Simulation summary

Formula	Space group	System	Method	Workfunction [eV]
tetragonal CrRu5Al4 (101) surface	P4/mmm	t_film = 11.6 Å	DFT (PBEsol)	4.05